With PBEsol, we obtain for the (100) monoclinic HfTiN2 surface [C2/m, no. 12] (9.3 Å thin film) a surface energy γ of 2.87 J/m^2. With MS-PBEl, we obtain for neutral B at an interstitial site in tetragonal Pd2Au [I4/mmm, no. 139] (27-atom supercell, Pd-rich conditions) (remark: doubtful: it includes the strain energy of another functional's geometry) an energy of formation of -1.06 eV. With PBEsol, we obtain for the (11-20) trigonal Cu3Al surface [P3m1, no. 156] (4.0 Å thin film) a surface energy γ of 1.66 J/m^2. Calculations on orthorhombic Ni4Pd3Al [Fmmm, no. 69] with r2SCAN yield a cell parameter a of 5.252 Å, a cell parameter along the b axis of 5.245 Å, a c-axis lattice parameter of 14.59 Å, a crystal density of 9.602 g/cc, a mean nearest-neighbor separation of 2.585 Å and an average nearest-neighbor distance around Ni (CN = 12) of 2.609 Å.